Simulation summary

crystal & symmetry & case & theory & remark & result \\
\hline
Bi1 Ga1 O2 S1 & P4mm, no. 99 & $\mathrm{As_{S}}$ defect, 1 out of 6 & DFT-r2SCAN & - & unit cell dimension a 3.787 Å; cell parameter along the c axis 5.723 Å; average nearest-neighbor distance at the doped site 2.348 Å; change in average atomic volume 1.396 % \\
Ti-Zn-Sn compound Ti$_{2}$ZnSn & P4/mmm, no. 123 & $\mathrm{Pb_{Sn}}$ defect, 1 out of 8 & DFT-r2SCAN & - & unit cell dimension a 4.060 Å; cell parameter along the c axis 4.157 Å; average bond length at the dopant site (12 nearest neighbors) 2.924 Å; change in average atomic volume 0.497 % \\
Ba-Ru-Ir-Ga compound Ba$_{2}$RuIrGa$_{6}$ & Fm-3m, no. 225 & - & DFT-PBEsol & - & unit cell dimension a 9.609 Å \\
nickel zinc silicide Ni$_{3}$ZnSi$_{2}$ & P6/mmm, no. 191 & - & DFT-r2SCAN & - & unit cell dimension a 4.912 Å; cell parameter along the c axis 3.692 Å \\
Nb-Pd compound Nb$_{2}$Pd & Fmmm, no. 69 & $\mathrm{Mo_{Nb}}$ defect, 1 out of 18 & DFT-r2SCAN & - & unit cell dimension a 3.595 Å; cell length b 4.266 Å; cell parameter along the c axis 13.06 Å; average bond length at the dopant site (12 nearest neighbors) 2.880 Å; change in average atomic volume -0.536 % \\
titanium niobium molybdenum nitride TiNbMo$_{2}$N$_{4}$ & P-6m2, no. 187 & - & DFT-r2SCAN & - & unit cell dimension a 2.878 Å; cell parameter along the c axis 11.29 Å; ρ$_{calc}$ 7.971 g cm⁻³; ⟨d$_{NN}$⟩ 2.171 Å; min. internuclear distance 2.149 Å \\
rock-salt ZrC & - & $\mathrm{Br_{C}}$ defect, 1 out of 16 & DFT-r2SCAN & - & unit cell dimension a 4.766 Å; average bond length at the dopant site (6 nearest neighbors) 2.582 Å; change in average atomic volume 3.538 % \\
rubidium indium sulfide Rb$_{4}$In$_{2}$S$_{5}$ & P-1, no. 2 & $\mathrm{Hg_{In}}$ defect (site 2 of 2), 1 out of 8 & DFT-r2SCAN & - & unit cell dimension a 7.700 Å; cell length b 9.332 Å; cell parameter along the c axis 10.95 Å; average bond length at the dopant site (4 nearest neighbors) 2.556 Å; change in average atomic volume 0.013 % \\
Co-Pd-Ni compound Co$_{2}$PdNi & P3m1, no. 156 & - & DFT-r2SCAN & - & unit cell dimension a 2.580 Å; cell parameter along the c axis 16.55 Å \\
indium gallium selenide InGaSe$_{3}$ & P2$_{1}$/m, no. 11 & $\mathrm{Cd_{In}}$ defect, 1 out of 8 & rVV10 & - & unit cell dimension a 6.977 Å; cell length b 3.940 Å; cell parameter along the c axis 10.64 Å; average bond length at the dopant site (5 nearest neighbors) 2.784 Å; change in average atomic volume -0.603 % \\
Cu2CdGeSTe3 & Cm & - & DFT-HSE06 & - & unit cell dimension a 8.495 Å; cell length b 8.566 Å; cell parameter along the c axis 7.134 Å; ρ$_{calc}$ 5.704 g cm⁻³; ⟨d$_{NN}$⟩ 2.450 Å; average bond length from Cu to its 4 closest atoms 2.535 Å \\
Hf2CrB6 & P-31m & Zr substituting for Hf, 1 in 6 & DFT-r2SCAN & - & unit cell dimension a 5.351 Å; cell parameter along the c axis 3.403 Å; average bond length at the dopant site (12 nearest neighbors) 2.483 Å; change in average atomic volume 0.504 % \\
Mo3 Nb1 Se4 Te4 & P3m1, no. 156 & $\mathrm{Cr_{Mo}}$ defect (next to 6 Se), 1 out of 9 & r²SCAN+rVV10 & doubtful: the cells may be in different spin or electronic states, so their differences needn't come from the stated change & unit cell dimension a 3.472 Å; change in average atomic volume 0.561 % \\
Ca2Au4Zn3Sn & P-4m2 & - & DFT-r2SCAN & - & unit cell dimension a 4.325 Å; cell parameter along the c axis 11.17 Å \\
V-Ga-Al compound VGa$_{2}$Al$_{8}$ & P-1, no. 2 & - & DFT-r2SCAN & - & unit cell dimension a 3.817 Å; cell length b 6.516 Å; cell parameter along the c axis 7.347 Å \\
S5 Se3 Ta1 W3 & P3m1, no. 156 & $\mathrm{Nb_{W}}$ defect (site 1 of 3), 1 out of 9 & r²SCAN+D3(BJ) & - & unit cell dimension a 3.271 Å; cell parameter along the c axis 25.04 Å; average bond length at the dopant site (6 nearest neighbors) 2.464 Å; change in average atomic volume 0.396 % \\